tetragonal Ca4In2N (I41/amd) by DFT (r2SCAN) -> λ⟨ω²⟩ (r2SCAN) 68 meV², α²F-weighted log-average phonon energy from r2SCAN 12.5 meV
hexagonal Co3GaGe2 (P6/mmm) by DFT (r2SCAN) -> ρ 7.90 g cm⁻³, energy above the lowest-energy combination of other phases 10 meV atom⁻¹, atomisation energy per atom 4.25 eV/atom, density of states at the Fermi energy 0.34 per eV per atom
orthorhombic Cu2S2Se2SiZn (Pmn21) by DFT (r2SCAN) -> formation enthalpy -0.57 eV/atom
(110)-oriented orthorhombic TiW3 surface (Immm) by DFT (r2SCAN) -> surface energy γ 3.42 J/m2
tetragonal silicon diselenide (SiSe2) (I-42d) by DFT (r2SCAN) -> net spin moment 0.00 μB per atom
double perovskite CoO6OsSr2 (I4/m) by DFT (r2SCAN) -> largest atomic magnetic moment 2.75 μB, volume magnetization μ0M 0.00 T, spin polarization ratio at the Fermi energy (absolute value) 0.00 %, FM stabilisation energy against the most favourable competing order -117 meV per magnetic atom
cubic Cr4GeS8 (F-43m) by DFT (r2SCAN) -> phonon mean free path at which the normalized cumulative κL reaches 0.5 (BTE with r2SCAN, T = 300 K) 134.2 nm, 4-phonon to total scattering rate ratio for heat-carrying modes (phonon BTE, r2SCAN, 300 K) 2.4 %
hexagonal lithium borocarbide (LiBC) (P63/mmc) by hybrid DFT (HSE06) -> formation enthalpy -0.41 eV/atom
orthorhombic Li4Pt3Zn2 (Cccm) by r²SCAN+rVV10 -> net spin moment 0.00 μB per atom
tetragonal Nb2Ta3 (I4/mmm) by DFT (r2SCAN) -> hyperbolic window width ΔE 0.00 eV, chroma 7, L* 71.7, red–green coordinate a* 5, b* -4, minimum plasma frequency over polarization directions 8.09 eV
Rh4SnSb (Pmn21) by DFT (r2SCAN) -> formation enthalpy -0.37 eV/atom
trigonal Mg2O7Rb2Si2 (P-31m) by DFT (r2SCAN) -> G-modulus 77 GPa, E-modulus 190 GPa
Bi2FeGaO6 (P1) by r²SCAN+U -> ρ 7.95 g cm⁻³, energy above the lowest-energy combination of other phases 20 meV atom⁻¹
rhombohedral PSb2Sn4 (R-3m) by r²SCAN+rVV10 -> average volume per atom 27.0 Å³/atom
tetragonal Co5FeGa2 (P4/mmm) by revTPSS -> net spin moment 1.15 μB per atom
defect chalcopyrite CdGa2S4 (I-4) by DFT (r2SCAN) -> ρ 3.95 g cm⁻³, energy above the lowest-energy combination of other phases -30 meV atom⁻¹, atomisation energy per atom 3.50 eV/atom [experiment: density = 4.03 g/cm³ (defect chalcopyrite)]